Computed values

a single Ta adatom at a type-A step edge (square microfacet) of Rh(111) was studied in transition-state theory on r2SCAN+rVV10 with PBEsol's prefactor (remark: this method missed its lab check on barriers; the adatom is metastable, as it's lower once it enters or rearranges the surface; the slab's magnetism may be an artefact), where its per-path rate constant for interlayer hopping down the step at 25 °C equals 9.4e-11 s⁻¹, its per-path rate constant for interlayer hopping down the step at 100 °C equals 2.9e-06 s⁻¹, its per-path rate constant for interlayer hopping down the step at 250 °C equals 0.39 s⁻¹ and its per-path rate constant for interlayer hopping down the step at 400 °C equals 270 s⁻¹.
Within transition-state theory on RPBE with PBEsol's prefactor, a single Sn adatom at a type-A step edge (square microfacet) of Ti(0001) (remark: the same calculation in r2SCAN+rVV10 missed its lab check on barriers) is found to have a per-path rate constant for interlayer hopping down the step at 25 °C of 1.5e-05 s⁻¹, a per-path rate constant for interlayer hopping down the step at 100 °C of 0.046 s⁻¹, a per-path rate constant for interlayer hopping down the step at 250 °C of 450 s⁻¹ and a per-path rate constant for interlayer hopping down the step at 400 °C of 72000 s⁻¹.